Formula & System & Method & Remark & Result \\
\hline
rutile SnO$_{2}$ & zinc-antimony pair (ZnSn–SbSn), charge +1, spin 1, about C1 symmetry, nucleus: Sn with 6 O at 2.00 to 2.14 Å, 2.14 Å from the atom with the most spin & DFT-HSE06 & the isotropic part lacks core polarization & isotropic component of the tin-119 hyperfine tensor 71.6 MHz; anisotropic part (A∥ − a)/2 of the ¹¹⁹Sn hyperfine interaction 2.66 MHz \\
intact Hf–O bond close to the HfO$_{2}$/Si(001) interface & 1.7 Å into the amorphous HfO2 from interface 1, the upper (001) face of Si against HfO2, total charge 0, reaction: among the atoms of Hf-O + H2O, a step that breaks Si-O, Hf-O and O-H and forms Si-O, Si-O and O-H & r2SCAN+rVV10 & one path at one site in one model; a more direct path may be much lower; more than one step, with one saddle converged; not checked against measurements & E$_{a}$ (forward) 1.51 eV; activation energy for the reverse reaction, E$_{a}$,r 0.09 eV \\